Computed values

When Ga substituting for In in free-standing monolayer InSe is calculated with HSE06, the lowest-energy charge state for a mid-gap Fermi level is 0.00 e and the sole stable charge state is 0.00 e.
When Ru_W in free-standing monolayer 2H-WS2 is calculated with r2SCAN+rVV10, the lowest-energy charge state for a mid-gap Fermi level is 0.00 e.
We ran rev-vdW-DF2 on the Zr_W-V_Se defect pair in a free-standing 2H-WSe2 monolayer and found that its lowest-energy charge state for a mid-gap Fermi level is -1 e.
We ran dielectric-dependent range-separated hybrid r2SCAN on Si on S's site in free-standing monolayer 1T-HfS2 (remark: a further charge may be stable) and found that its lowest-energy charge state for a mid-gap Fermi level is 2 e, its stable charge state, max. is 2 e and its minimum stable defect charge q_min is -2 e.